Calculated properties

crystal; space group; case; theory; (1+/2+) defect level above the top of the valence band [eV]; (1+/2+) defect level below the bottom of the conduction band [eV]; (0/1+) defect level above the top of the valence band [eV]; (0/1+) defect level below the bottom of the conduction band [eV]; (2-/0) defect level above the top of the valence band [eV]; (2-/0) defect level below the bottom of the conduction band [eV]
ordered Hg0.5Zn0.5S; Pmn2_1; point defect S_Zn; DD-RSH-CAM; 0.06; 1.83; 0.71; 1.18; 1.61; 0.28